DFT results

Q: What does r2SCAN+rVV10 give for CsBiCl14 in P1?
A: The electrons per atom (filled shells, Cs 5p) is 6.0, the band centre from the valence band top (filled shells, Cs 5p) is -6.51 eV, the electrons per atom (filled shells, Bi 6s) is 1.9, the band centre from the valence band top (filled shells, Bi 6s) is -9.05 eV, the electrons per atom (filled shells, Bi 6p) is 1.8 and the electrons per atom (filled shells, Cl 3p) is 5.1.

Task: estimate the r2SCAN+rVV10 result for Tl₂OsI₂Br₄ in C2/m.
Answer: electrons per atom (filled shells, Tl 6s) 2.0, band centre from the valence band top (filled shells, Tl 6s) -4.46 eV, electrons per atom (filled shells, Tl 6p) 0.9, electrons per atom (filled shells, Os 5d) 6.4, band centre from the valence band top (filled shells, Os 5d) -3.20 eV and electrons per atom (filled shells, I 5p) 5.1

Q: What does r²SCAN give for Na₃USn₂S₆ in C2/m?
A: The electrons per atom (filled shells, S 3p) is 4.7 and the band centre from the valence band top (filled shells, S 3p) is -2.64 eV.

Q: What does r2SCAN+rVV10 give for C12H13IN2O4 in P21?
A: The electrons per atom (filled shells, C 2p) is 2.6, the band centre from the valence band top (filled shells, C 2p) is -5.45 eV, the electrons per atom (filled shells, H 1s) is 0.6, the band centre from the valence band top (filled shells, H 1s) is -7.03 eV, the electrons per atom (filled shells, O 2p) is 4.8 and the band centre from the valence band top (filled shells, O 2p) is -4.16 eV.

Q: What does r²SCAN give for ZrNiPdAl5 in I4mm?
A: The electrons per atom (filled shells, Al 3p) is 2.2 and the band centre from the Fermi level (filled shells, Al 3p) is -3.93 eV.

Q: What does r2SCAN+rVV10 give for Tl₂CaPaS₄ in P2/m?
A: The electrons per atom (filled shells, S 3p) is 4.7 and the band centre from the Fermi level (filled shells, S 3p) is -3.92 eV.

Q: What does r2SCAN+rVV10 give for BaHgGeS₄ in Ama2?
A: The electrons per atom (filled shells, Ge 4p) is 2.2, the electrons per atom (filled shells, S 3p) is 4.9 and the band centre from the valence band top (filled shells, S 3p) is -2.00 eV.

Task: estimate the r²SCAN result for Sr₃Nb₂O₈ in R3̄m.
Answer: electrons per atom (filled shells, Nb 4d) 2.7, band centre from the valence band top (filled shells, Nb 4d) -2.62 eV, electrons per atom (filled shells, O 2p) 5.0 and band centre from the valence band top (filled shells, O 2p) -1.43 eV

Task: estimate the r²SCAN result for Rb(HF)(H₂PO₄) in Pna2₁.
Answer: electrons per atom (filled shells, Rb 4p) 6.0, band centre from the valence band top (filled shells, Rb 4p) -7.62 eV, electrons per atom (filled shells, H 1s) 0.3, band centre from the valence band top (filled shells, H 1s) -7.05 eV, electrons per atom (filled shells, P 3p) 1.1 and band centre from the valence band top (filled shells, P 3p) -4.86 eV

Task: estimate the r²SCAN result for TiIrCuZn in I4̄m2.
Answer: electrons per atom (filled shells, Zn 3d) 9.9 and band centre from the Fermi level (filled shells, Zn 3d) -7.56 eV

Task: estimate the r2SCAN+rVV10 result for RbCmCl₄ in P1̄.
Answer: electrons per atom (filled shells, Rb 4p) 6.0, band centre from the valence band top (filled shells, Rb 4p) -8.47 eV, electrons per atom (filled shells, Cm 6d) 1.7, electrons per atom (filled shells, Cm 5f) 7.1, band centre from the valence band top (filled shells, Cm 5f) -1.13 eV and electrons per atom (filled shells, Cl 3p) 5.5

Task: estimate the r²SCAN result for Ba₂VO₃(PO₄) in Cm.
Answer: electrons per atom (filled shells, Ba 5p) 5.9, band centre from the valence band top (filled shells, Ba 5p) -10.32 eV, electrons per atom (filled shells, V 3d) 3.0, band centre from the valence band top (filled shells, V 3d) -3.09 eV, electrons per atom (filled shells, P 3p) 1.1 and band centre from the valence band top (filled shells, P 3p) -4.44 eV